Computed values

Compound & Symmetry & System & Theory & Density of states N(E) averaged over approximately EF ± 0.2 eV [states/eV per atom] \\
\hline
CaF2-type nickel disilicide & - & (111) face, d_slab = 6.3 Å & WC & 0.459 \\
TaMoS4 & No. 12 & sheet, 2 monolayers & DFT (LDA) & 0.453 \\
Hf4PdCd & No. 12 & (100) face, d_slab = 17.8 Å & DFT-PBEsol & 1.063 \\
ScVB2 & No. 11 & (010) face, d_slab = 9.2 Å & DFT-PBE & 0.663 \\